MoPt2-type Ni2V was studied in r2SCAN, where its shear modulus equals 95 GPa and its Young's modulus equals 250 GPa.
AsIrLaO [P4/nmm, tetragonal] was studied in r2SCAN, where its shear modulus equals 59 GPa and its Young's modulus equals 152 GPa.
NiP2W [P63/mmc, hexagonal] was studied in r2SCAN, where its shear modulus equals 121.6 GPa and its Young's modulus equals 304 GPa.
Al3CsF10 [Immm, orthorhombic] was studied in r2SCAN+rVV10, where its shear modulus equals 42 GPa and its Young's modulus equals 101 GPa.
Within r2SCAN, O4SbY [P2/c, monoclinic] is found to have a shear modulus of 71 GPa and a Young's modulus of 179 GPa.
Within PBE, Er3Mg2 [I4/mmm, tetragonal] (NM calculation) is found to have a shear modulus of 21 GPa and a Young's modulus of 54 GPa.
InTe2Y [R-3m, rhombohedral] was studied in r2SCAN, where its shear modulus equals 21 GPa and its Young's modulus equals 51 GPa.
Cr3As [Pm-3n] was studied in PBE, where its shear modulus equals 122 GPa and its Young's modulus equals 312 GPa.
Cu4Be3B3S10 [C2] was studied in PBE, where its shear modulus equals 53 GPa and its Young's modulus equals 135 GPa.
Within r2SCAN, CaLiPb [P-6m2, hexagonal] is found to have a shear modulus of 27 GPa and a Young's modulus of 64 GPa.
Within r2SCAN, BaPdH3 [Pm-3m] is found to have a shear modulus of 32 GPa and a Young's modulus of 85 GPa.
Within r2SCAN, MgNiO2 [R-3m, rhombohedral] is found to have a shear modulus of 118 GPa and a Young's modulus of 294 GPa.